Computed values

gaseous OSiMe3, name: trimethylsiloxyl radical; binary-encounter-Bethe (BEB) theory on Hartree-Fock orbitals with an ωB97M-V threshold (remark: not checked against measurements); total electron-impact ionization cross section at 12 eV: 0.120 Å²; total electron-impact ionization cross section at 15 eV: 0.815 Å²; total electron-impact ionization cross section at 20 eV: 3.62 Å²; total electron-impact ionization cross section at 30 eV: 7.89 Å²; total electron-impact ionization cross section at 50 eV: 11.6 Å²; total electron-impact ionization cross section at 70 eV: 12.5 Å²
Al5W (P6322), Al vacancy; r2SCAN + transition-state theory with r2SCAN vibrations (remark: this method missed its lab check on diffusion in compounds); log10 of the defect's own diffusion coefficient in cm²/s at 300 °C (along c): -9.7
a shorted capacitor of wurtzite Al0.67Sc0.33N (0001) between Al(001) electrodes, 8 cation planes thick, ordered alloy with zigzag chains of the rarer cation, fcc Al strained to fit the film, abrupt single-domain model; RPBE on r2SCAN+rVV10 geometries (remark: not checked against measurements; an electrode reconstructed); out-of-plane electric field in the film (negative if it opposes the polarization): 3.3 MV/cm
HF adsorbed on an α-cristobalite SiO2(101) slab carrying 4.9 OCH3 per nm², molecularly adsorbed at 0.61 per nm²; r2SCAN+rVV10; shortest hydrogen bond (F-H···O, from the adsorbate's H to the acceptor): 1.61 Å; largest change in F-H bond length on adsorption: 0.032 Å
amorphous HfO2 with 6.7 OH/nm², reaction [C5H7O2]* + Hf(OtBu)4 → OtBu* + [C5H7O2]Hf(OtBu)3* (Hf(OtBu)4 = tetrakis(tert-butoxo)hafnium) at a full inhibitor layer of acetylacetone (enol) (bound by Hacac + OH* → C5H7O2* + H2O; 3.3 per nm²), less one molecule per cell,, 1.19 nm² of surface per supercell; rev-vdW-DF2//r2SCAN+rVV10 (remark: not checked against measurements; one patch of a glass that a learned potential made); reaction energy (from the separated reactants to the adsorbed products): 0.28 eV
gas-phase reaction Al(iPr-amd)(CH3)2 → Al(CH3)3 + CH3CH(CH3)NCNCH(CH3)CH3, iPr-amd: N,N'-diisopropylacetamidinate; transition-state theory on r2SCAN-D4//PBE0-D3(BJ) with Lindemann falloff (remark: the same calculation in ωB97M-V missed its lab check on main-group rates; the saddle lies below the separated products; a bond opens before this saddle, over an unknown barrier); log10 of an upper bound on the rate constant in s⁻¹ (300 °C, in 100 Pa of N2): -7.5
atomic O adsorbed on 4H-SiC(000-1), with one H on each top C atom, coverage 1.02 per nm², reacted: OH (with H from the surface, on C); RPBE-D3//r2SCAN+rVV10 (remark: not checked against measurements; other products may be lower); reactive adsorption energy from the gas (negative if exothermic): -3.86 eV
silicon (100) surface in the 2×1 reconstruction with one hydrogen atom bonded to each dimer atom, surface Si atom (bonded to 3 Si, and to C of the adsorbate; level with the adsorbate-free surface's top heavy atom) beside reacted CH2 (turned into CH3 (with H from the slab, on Si)), coverage 0.85 × 10¹⁴ cm⁻²; PBEsol ΔSCF on r2SCAN+rVV10 geometries (remark: other products may be lower); core-level Si 2p3/2 binding energy (from the vacuum level of the adsorbate-free surface, calibrated to one measured line): 104.25 eV; core-level Si 2p3/2 binding-energy shift (relative to the substrate's own line): 0.26 eV
bond scission of adsorbed AlHF2 that gives AlF2* and H* on tungsten (110); RPBE//rev-vdW-DF2 (remark: this method puts whole depositions too far uphill); reaction energy (each species adsorbed separately): -0.08 eV
wurtzite Al0.750Ga0.250N, 180° domain wall, (21-30) wall plane, array of kinks spaced 2.5 cells apart on an IDB*, wall moves as the kinks move, one random distribution of the atoms over 216 sites; r2SCAN+rVV10; mean bond length of Al (inside a domain): 1.891 Å; mean bond length of Ga (inside a domain): 1.942 Å; mean bond length of Al (at the wall): 1.884 Å; mean bond length of Ga (at the wall): 1.935 Å
amorphous InGaZnO4 (cooled at 270 K/ps), Zn atom (bonded to 4 O; 3.95 Å from the defect) at an O vacancy holding one H (charge -1; as H on metal; the missing O was bonded to 2 In and 1 Ga; nearest metals Zn at 1.7 Å, In at 2.0 Å, In at 2.5 Å, Zn at 3.0 Å and Ga at 3.5 Å); HSE06 on r2SCAN geometries (remark: such values missed their lab check; a learned potential made the glass; it may ionize in a larger cell; metals trap two of the electrons, and in HSE06 such forms are almost never as stable as charge +1); quadrupole coupling C_Q of ⁶⁷Zn: 28.2 MHz
Al interstitial in a-SrTiO3, q = +3 e, averaged over the simulation cells; DD-PBE0 on r2SCAN geometries (remark: not checked against measurements; a learned potential made the glass; a lower path may be missing); barrier to migrate 10 Å from its lowest site: 2.81 eV
borophosphosilicate glass with three B and two P to 14 Si (modelled as Si28B6P4O75), reaction B-O + HCl → B-Cl + H-O of one molecule with one B-O bond, at one 1.37 Å bond picked for a low transition state, with the attacked B bonded to 3 O, and the leaving O to 1 B and 1 Si at an angle of 127° to the bond; r2SCAN+rVV10 (remark: this method missed its lab check on reaction energies; the glass is a bond-switching model; the attacked bond doesn't fully break); free energy of reaction (each gas at 1 bar, 25 °C): 0.60 eV; free energy of reaction (each gas at 1 bar, 400 °C): 1.18 eV; free energy of reaction (each gas at 1 bar, 900 °C): 1.93 eV
amorphous In-Zn oxide (In:Zn = 1:3), In atom (bonded to 5 O; 2.71 Å from the defect) at interstitial H (charge +1; as a hydroxyl; nearest metals Zn at 2.3 Å, In at 2.7 Å, Zn at 2.7 Å, Zn at 2.8 Å and In at 2.8 Å); LAK on r2SCAN geometries (remark: such values missed their lab check, which had only other elements; a learned potential made the glass); quadrupole coupling C_Q of ¹¹⁵In: 234 MHz
a single Cu adatom at a B step (with a triangular microfacet) of Co(0001); RPBE; distance to the nearest Co atom (at the step's foot): 2.45 Å; Bader charge (at the step's foot): -0.04 e; magnitude of its Hirshfeld spin moment (at the step's foot): 0.07 μB
amorphous ternary oxide containing indium and gallium in a mole ratio of 1 to 2, O atom (neighbours Ga at 1.80 Å (which has 4 O), Ga at 1.88 Å (4 O), In at 2.13 Å (5 O); 1.42 Å from the defect) at an O vacancy (charge +2; the missing O was bonded to 1 In and 2 Ga; nearest metals Ga at 1.7 Å, Ga at 1.9 Å, In at 2.2 Å, In at 3.2 Å and Ga at 3.5 Å); HSE06 on r2SCAN geometries (remark: such values missed their lab check; a learned potential made the glass); quadrupole coupling C_Q of ¹⁷O: 5.96 MHz; field-gradient asymmetry η: 0.20
red copper oxide (Cu2O) (Pn-3m), substitutional Ru impurity at the Cu site, at the chemical-potential limit giving the lowest formation energy, Δμ(Ru) = -0.45 eV, Δμ(Cu) = 0 eV (elemental references); r2SCAN with HSE06 band edges (remark: the defect may not keep this charge in a larger cell; not checked against measurements); formation energy with Fermi level at valence band top (charge +2): 1.89 eV
gas-phase DEA channel HfCl(NH2)3 + e⁻ → HfCl(NH2)2⁻ + NH2; B2GP-PLYP-D3(BJ)//ωB97X-D3(BJ) (remark: not checked against measurements); thermochemical threshold energy at 0 K: 4.00 eV
molybdenum monophosphide (MoP) (P-6m2), Ru at an interstitial site; PBEsol on r2SCAN geometries (remark: not checked against measurements); solution energy (against bulk Ru): 5.60 eV
Si3H8 adsorbed on the Co/Si-terminated CoSi(100) surface; rev-vdW-DF2 (remark: this method missed its lab check; an adsorbate has partly split; some starts fell apart, so it may be short-lived); adsorption energy (negative if bound): -3.47 eV; formation energy (against SiH4(g) and H2(g)): -3.31 eV
insertion channel of the gas-phase SiH2 + SiCl(CH3)3 reaction leading to CH3Si(CH3)2SiH2Cl; ωB97X-D3(BJ); reaction entropy at 298 K and 1 bar: -144.6 J/(mol K); zero-point contribution to the reaction enthalpy: 15.8 kJ/mol
tetragonal P42/nmc phase of ZrO2 with Gd (12.5% of cation sites) and Ge (6.25% of cation sites), charge-balanced by vacancies on 3.12% of the O sublattice, fully relaxed Zr26Gd4Ge2O62 supercell, one special quasi-random structure; HSE06 on r2SCAN+rVV10 geometries (remark: the same calculation in r2SCAN+rVV10 missed its lab check; the polar phase is strongly distorted); energy relative to the polar Pca21 phase: -44.2 meV per formula unit
gas-phase dissociative electron attachment e⁻ + YMeCl2 → YCl2 + CH3⁻; r2SCAN-D4//ωB97X-D3(BJ) (remark: not checked against measurements); thermochemical threshold energy at 0 K: 2.85 eV
chlorine–bromine neutral-atom pair in isolation, energetically most favorable electronic state identified; scalar-relativistic r2SCAN; highest occupied orbital energy (1.1 Å apart): -4.28 eV; highest occupied orbital energy (1.2 Å apart): -4.55 eV; highest occupied orbital energy (1.3 Å apart): -4.86 eV; highest occupied orbital energy (1.4 Å apart): -5.20 eV; highest occupied orbital energy (1.5 Å apart): -5.55 eV; highest occupied orbital energy (1.6 Å apart): -5.90 eV
Ge(100)-(2×1) with every dimer capped by one OH and one H, the OH groups aligned on one side of the row, surface O atom (bonded to H and Ge, and to Mo of the adsorbate; level with the adsorbate-free surface's top heavy atom) beside the adsorbed product of the step O-H* + MoO2Cl2 → O-MoO2Cl* + HCl, coverage 0.78 × 10¹⁴ cm⁻²; HSE06 ΔSCF on r2SCAN+rVV10 geometries (remark: its lab check passed, but had no case like this; the product may have lower forms); core-level O 1s binding energy (from the vacuum level of the adsorbate-free surface, calibrated to one measured line): 536.39 eV
reaction TaF2(NH2)(g) → TaF2(g) + NH2(g); CCSD(T)//ωB97X-D3(BJ) (remark: not checked against measurements; a ground state's spin is unsure); bond dissociation energy at 0 K: 4.52 eV
an isolated pair of neutral Cl and Ca atoms, lowest electronic state found, relative to the separate atoms; scalar-relativistic PBE0 (remark: not checked against measurements); interaction energy (0.15 Å apart): 11741.2 eV; interaction energy (0.2 Å apart): 6742.3 eV; interaction energy (0.25 Å apart): 4313.0 eV; interaction energy (0.3 Å apart): 2937.4 eV; interaction energy (0.35 Å apart): 2016.6 eV; interaction energy (0.4 Å apart): 1430.1 eV
(111)-oriented bixbyite In2O3 with 0.6 oxygen atoms per nm² of its clean surface exchanged for chlorine at 2 Cl per O, periodic surface cell, 1.78 nm² in area; r2SCAN+rVV10; number of broken back bonds in the cell: 0.0
borosilicate glass with four B to 15 Si (modelled as Si30B8O72), reaction B-O + NH3 → B-NH2 + H-O of one molecule with one B-O bond, at one 1.37 Å bond picked for a low product, with the attacked B bonded to 3 O, and the leaving O to 2 B at an angle of 130° to the bond; PBE0-D3(BJ) on r2SCAN+rVV10 geometries (remark: not checked against measurements; the glass is a bond-switching model); energy of the molecule beside the bond before it reacts (relative to the free gas and the empty glass): -1.05 eV
amorphous In-Ga-Zn oxide (In:Ga:Zn = 3:1:2), In atom (bonded to 5 O at 2.02 to 2.23 Å), defect-free, quenched sample 3; LAK on r2SCAN geometries (remark: such values missed their lab check, which had only other elements; a learned potential made the glass); quadrupole coupling C_Q of ¹¹⁵In: -187 MHz
gallium monoarsenide (GaAs), substitutional Ba impurity at the Ga site, Δμi = 0 for all elements, relative to the elemental phases; hybrid DFT (HSE06) (remark: not converged with the cell's size; not checked against measurements); formation energy with Fermi level at valence band top (charge +1): 1.66 eV
gas-phase reaction SnH3(SiH3) → SnH2 + SiH4; transition-state theory on r2SCAN-D4//PBE0-D3(BJ) (remark: not checked against measurements); log10 of the high-pressure rate constant in s⁻¹ (200 °C): -1.1; log10 of the high-pressure rate constant in s⁻¹ (300 °C): 1.4; log10 of the high-pressure rate constant in s⁻¹ (400 °C): 3.2